DFT results

HfTiZr$_{2}$Ni$_{2}$Si$_{6}$ (space group Cm, No. 8)
functional: r2SCAN
average nearest-neighbor distance around Ti (CN = 10): 2.627 Å
average nearest-neighbor distance around Hf (CN = 10): 2.664 Å

Sc2Ge3S3Te3 (space group R3m), Mg substituting for Sc (3-fold site), 1 in 6
functional: r2SCAN+rVV10
average DOS within approximately ±0.4 eV of the Fermi level: 0.124 states/eV per atom

fluorite-type HgF$_{2}$, (110)-oriented surface, 21.5 Å film
functional: r2SCAN+SOC
remark: doubtful: it includes the strain energy of another functional's geometry
surface energy γ: 0.52 J m⁻²

ordered Zr$_{0.75}$Ti$_{0.25}$O$_{2}$ (space group Cmmm, No. 65), (100)-oriented surface, 10.1 Å film
functional: r2SCAN+D3(BJ)-ATM
surface energy γ: 1.29 J m⁻²